Computed values

| crystal | system | functional | remark | ¹¹⁵In nuclear quadrupole coupling constant (C_Q) [MHz] | asymmetry parameter η of the electric field gradient tensor |
|---|---|---|---|---|---|
| low-density amorphous InGaZnO₄ (5.53 g/cm³) | In atom (neighbours O at 2.02, 2.10, 2.18 and 2.23 Å; H at 1.88 Å; nearest metal In at 3.24 Å; 1.88 Å from the defect) at an O vacancy holding two H (charge 0; as two H on metals; the missing O was bonded to 4 In; nearest metals In at 2.1 Å, In at 2.3 Å, In at 2.3 Å, In at 2.5 Å and Zn at 3.5 Å) | HSE06 on r2SCAN geometries | such values missed their lab check, which had only other elements; a learned potential made the glass; the structure isn't a minimum in HSE06 | -304 | 0.24 |